{"compound": "gaseous CF3", "system": "name: trifluoromethyl radical", "method": "binary-encounter-Bethe (BEB) theory on G0W0 levels//ωB97X-D3(BJ)", "remark": "not checked against measurements", "total ionisation cross section σ_ion for 100 eV electrons [Å²]": 5.01, "total ionisation cross section σ_ion for 200 eV electrons [Å²]": 4.70, "total ionisation cross section σ_ion for 500 eV electrons [Å²]": 3.16, "total ionisation cross section σ_ion for 1000 eV electrons [Å²]": 2.03}
{"compound": "gaseous TiCl4(AsH3)", "system": "name: (arsine)tetrachlorotitanium", "method": "binary-encounter-Bethe (BEB) theory on G0W0 levels//ωB97X-D3(BJ)", "remark": "not checked against measurements", "total ionisation cross section σ_ion for 100 eV electrons [Å²]": 21.4, "total ionisation cross section σ_ion for 200 eV electrons [Å²]": 16.4, "total ionisation cross section σ_ion for 500 eV electrons [Å²]": 9.39, "total ionisation cross section σ_ion for 1000 eV electrons [Å²]": 5.62}
{"compound": "gaseous AlMe2(O2CH)", "system": "name: (formato)dimethylaluminium", "method": "binary-encounter-Bethe (BEB) theory on G0W0 levels//ωB97X-D3(BJ)", "remark": "not checked against measurements", "total ionisation cross section σ_ion for 100 eV electrons [Å²]": 13.8, "total ionisation cross section σ_ion for 200 eV electrons [Å²]": 11.1, "total ionisation cross section σ_ion for 500 eV electrons [Å²]": 6.60, "total ionisation cross section σ_ion for 1000 eV electrons [Å²]": 4.02}
{"compound": "gaseous SnH3(NCO)", "system": "name: trihydrido(isocyanato)tin", "method": "binary-encounter-Bethe (BEB) theory on G0W0 levels//ωB97X-D3(BJ)", "remark": "not checked against measurements", "total ionisation cross section σ_ion for 100 eV electrons [Å²]": 9.30, "total ionisation cross section σ_ion for 200 eV electrons [Å²]": 7.42, "total ionisation cross section σ_ion for 500 eV electrons [Å²]": 4.38, "total ionisation cross section σ_ion for 1000 eV electrons [Å²]": 2.66}
{"compound": "gaseous Al(nPr)Cl2", "system": "name: dichloro(propyl)aluminium", "method": "binary-encounter-Bethe (BEB) theory on G0W0 levels//ωB97X-D3(BJ)", "remark": "not checked against measurements", "total ionisation cross section σ_ion for 100 eV electrons [Å²]": 17.5, "total ionisation cross section σ_ion for 200 eV electrons [Å²]": 13.4, "total ionisation cross section σ_ion for 500 eV electrons [Å²]": 7.69, "total ionisation cross section σ_ion for 1000 eV electrons [Å²]": 4.60}
{"compound": "gaseous Fe(OAc)3", "system": "name: tris(acetato)iron", "method": "binary-encounter-Bethe (BEB) theory on Hartree-Fock orbitals with an ωB97M-V threshold", "remark": "not checked against measurements", "total ionisation cross section σ_ion for 100 eV electrons [Å²]": 22.3, "total ionisation cross section σ_ion for 200 eV electrons [Å²]": 19.2, "total ionisation cross section σ_ion for 500 eV electrons [Å²]": 12.1, "total ionisation cross section σ_ion for 1000 eV electrons [Å²]": 7.54}
{"compound": "gaseous SeO2", "system": "name: selenium dioxide", "method": "binary-encounter-Bethe (BEB) theory on G0W0 levels//ωB97X-D3(BJ)", "remark": "not checked against measurements", "total ionisation cross section σ_ion for 100 eV electrons [Å²]": 6.40, "total ionisation cross section σ_ion for 200 eV electrons [Å²]": 5.37, "total ionisation cross section σ_ion for 500 eV electrons [Å²]": 3.29, "total ionisation cross section σ_ion for 1000 eV electrons [Å²]": 2.03}
{"compound": "gaseous TaCl5(py)", "system": "name: pentachloro(pyridine)tantalum", "method": "binary-encounter-Bethe (BEB) theory on G0W0 levels//ωB97X-D3(BJ)", "remark": "not checked against measurements", "total ionisation cross section σ_ion for 100 eV electrons [Å²]": 33.7, "total ionisation cross section σ_ion for 200 eV electrons [Å²]": 26.2, "total ionisation cross section σ_ion for 500 eV electrons [Å²]": 15.2, "total ionisation cross section σ_ion for 1000 eV electrons [Å²]": 9.13}
{"compound": "gaseous Si(nPr)Cl3", "system": "name: trichloro(propyl)silane", "method": "binary-encounter-Bethe (BEB) theory on G0W0 levels//ωB97X-D3(BJ)", "remark": "not checked against measurements", "total ionisation cross section σ_ion for 100 eV electrons [Å²]": 20.6, "total ionisation cross section σ_ion for 200 eV electrons [Å²]": 15.9, "total ionisation cross section σ_ion for 500 eV electrons [Å²]": 9.12, "total ionisation cross section σ_ion for 1000 eV electrons [Å²]": 5.47}
{"compound": "gaseous RuO2Br", "system": "name: bromodioxoruthenium", "method": "binary-encounter-Bethe (BEB) theory on G0W0 levels//ωB97X-D3(BJ)", "remark": "not checked against measurements", "total ionisation cross section σ_ion for 100 eV electrons [Å²]": 11.5, "total ionisation cross section σ_ion for 200 eV electrons [Å²]": 9.47, "total ionisation cross section σ_ion for 500 eV electrons [Å²]": 5.76, "total ionisation cross section σ_ion for 1000 eV electrons [Å²]": 3.54}